Compound & Case & Functional & Remark & Gibbs free energy of the first transition state (Si-O bond formation and H transfer) relative to the separated reactants at 25 °C [kJ mol⁻¹] \\
\hline
Si–O bond scission in Si(OH)$_{2}$F-OSiH$_{3}$, a molecular model of SiO$_{2}$, via acidic hydrolysis with H$_{3}$O⁺ in water & 1 further explicit water, etchant at 1 mol/L, associative path & LC-ωPBE-D3(BJ)/SMD//B3LYP-D4 & this method missed its lab check; in ωB97M-V/SMD it lies below a neighboring minimum, so is no barrier from that side; with so few waters the separated reactants lie too high, so the etchant seems too reactive & 75.0 \\